Calculations on the Si primary knock-on atom (PKA) in cubic silicon (Si) (space group #227) (bonded to 4 Si, 144-atom cell at 0 K, kicked along [-0.33 -0.95 -1], 49° from pointing at a bonded neighbour, on a line that passes 0.9 Å from the Si atom 3.7 Å ahead, one trajectory after a recoil of 11.9 eV) with RPBE on r2SCAN geometries (remark: not checked against measurements) yield a maximum potential energy along the trajectory relative to the perfect crystal of 9.80 eV. Calculations on a recoiling O atom in Al2O3 (corundum structure, bonded to 4 Al, 190-atom cell at 0 K, kicked along [-0.77 -0.23 1 0.05], 53° from pointing at a bonded neighbour, on a line that passes 0.6 Å from the O atom 2.5 Å ahead, one trajectory after a recoil of 24.8 eV) with PBEsol on r2SCAN geometries (remark: not checked against measurements) yield a maximum potential energy along the trajectory relative to the perfect crystal of 19.02 eV. Calculations on the N primary knock-on atom (PKA) in silicon nitride (Si<sub>3</sub>N<sub>4</sub>) (β-Si3N4 structure, off the threefold axes, bonded to 3 Si, 182-atom cell at 0 K, kicked about 3° off [-1010], 55° from pointing at a bonded neighbour, on a line that passes 0.5 Å from the N atom 4.1 Å ahead, one trajectory after a recoil of 17.2 eV) with r2SCAN molecular dynamics yield an E<sub>pot</sub>(t = 2.96 fs) − E<sub>pot</sub>(perfect crystal) of 1.81 eV, an E<sub>pot</sub>(t = 3.73 fs) − E<sub>pot</sub>(perfect crystal) of 2.65 eV, an E<sub>pot</sub>(t = 5.35 fs) − E<sub>pot</sub>(perfect crystal) of 4.24 eV, an E<sub>pot</sub>(t = 7.97 fs) − E<sub>pot</sub>(perfect crystal) of 6.03 eV, an E<sub>pot</sub>(t = 11.92 fs) − E<sub>pot</sub>(perfect crystal) of 8.87 eV and an E<sub>pot</sub>(t = 18.21 fs) − E<sub>pot</sub>(perfect crystal) of 11.86 eV.